DFT results

We ran r2SCAN + T-matrix and Boltzmann transport on interstitial Mo in C in Fd-3m (neutral, 1e20 defects/cm³, 300 K, relaxation-time approximation) (remark: this method missed its lab check) and found that its cut-off frequency below which phonon modes account for 50% of the lattice heat conduction is 9.0 THz and its phonon mean-free-path threshold below which 50% of heat conduction occurs is 170 nm.